NaTi2W4Bi2 in I4/mmm, (001) surface / r2SCAN / work function 1.96 eV
GdNaI4 in P2/m / HSE06 / calculated band gap 3.42 eV
HfZr2Pd2 in P4/nmm / PBEsol / bulk modulus 140 GPa
DyTlS2 in R-3m / HSE06 / density 6.82 g/cm³ / energy above competing phases -26 meV/atom
BaSiO3 in P212121, (001) surface / r2SCAN / semilocal ionisation energy 5.52 eV / semilocal electron affinity 0.16 eV
Al2CoFe in I4/mmm, neutral Fe-site vacancy (V_{Fe}), Fe-rich / r2SCAN / formation energy 0.60 eV
Co4La3Si4I in I-4m2 / r2SCAN / formation energy -0.79 eV/atom
hexagonal zinc metatitanate, N at the O position (N_{O}) / the study of a defect (r²SCAN+rVV10, along one configuration coordinate) / room-temperature width of the acceptor's emission band 0.66 eV / defect's Huang-Rhys factor 16.9
Mn8Sb15AsO33 in Pm / r²SCAN+U / formation energy -1.64 eV/atom
Ta7Hf9N24 in R3, (40-41) slab / r2SCAN / surface energy 1.43 J/m2
Sr6PbGeO2 in Cmcm / r2SCAN / magnetic moment 0.00 μB/atom
CuZn2AlTe4 in I-42m / HSE06 / calculated band gap 2.19 eV
spinel V3O4 / r2SCAN (remark: the magnetic order is undecided) / largest atomic moment 1.74 μB / magnetisation 0.00 T
Rh2ZrMg in P4/mmm / r2SCAN / density 8.17 g/cm³ / energy above competing phases 29 meV/atom / cohesive energy 5.39 eV/atom / states at Fermi level 0.30 per eV per atom
IrRuY2 in Pmma, (001) slab / r2SCAN / surface energy 1.08 J/m2
Al16BiAg15Te8S24 in P1, NM calculation / r²SCANh / formation energy -0.78 eV/atom
CoMoB4 in Pmma / r2SCAN / largest atomic moment 0.59 μB / magnetisation 0.00 T / size of the spin polarisation at Fermi level 0.00 % / lead of parallel spins over the best other order -6 meV per magnetic atom
spinel Sn3N4 in Fd-3m / PBEsol / formation energy 0.09 eV/atom
ZrHfCa2O6 in P2_1/c, neutral O-site vacancy (V_{O}), O-rich / r2SCAN / formation energy 7.18 eV
Ca15Eu(O2)16 in I4/mmm / r2SCAN (remark: the magnetic order is undecided) / largest atomic moment 6.65 μB / magnetisation 0.14 T / lead of parallel spins over the best other order 0.0 meV per magnetic atom
CdSe3I2 in P-1 / a learned potential, on a structure that the potential relaxed and DFT didn't / volume by a learned potential, on a structure that it relaxed and DFT didn't 33.65 Å³ per atom / formation energy by a learned potential, on a structure that it relaxed and DFT didn't -0.305 eV per atom / energy above rivals by a learned potential, on a structure that it relaxed and DFT didn't 49 meV per atom
LiCr4N5 in R-3m / r2SCAN / bulk modulus 200 GPa
In2K2Te3 in Fmm2 / r²SCAN+rVV10 / magnetic moment 0.00 μB/atom
CuN2AsF6 in P2_12_12_1 / HSE06 / calculated least direct gap 4.49 eV / calculated band gap with spin-orbit coupling 4.45 eV